Simulation summary

triclinic C10H6N2O4 (space group P-1) was studied in r2SCAN+rVV10, where its mean Bader charge (C) equals 0.05 e, its mean Bader charge (H) equals 0.12 e, its mean Bader charge (O) equals -0.49 e and its mean Bader charge (N) equals 0.37 e. Within r²SCAN, orthorhombic Cr2Pd8Ge (space group Immm) is found to have an energy of formation of -0.20 eV/atom.